Simulation summary

Calculations on a surface O atom (bonded to Si, and to Ta of the adsorbate; 0.1 Å above the adsorbate-free surface's top heavy atom) beside the adsorbed product of the step O-H* + Ta(NMe2)5 → O-Ta(NMe2)4* + HNMe2 on α-cristobalite SiO2(101) with 4.9 Q³ silanols/nm² (surface concentration Γ = 0.61 nm⁻²) with r2SCAN on r2SCAN+rVV10 geometries (remark: the product may have lower forms) yield a Bader effective charge of oxygen in the ground state of -1.48 e and a Bader atomic charge q(O) in the core-hole final state, hole charge counted of -0.85 e.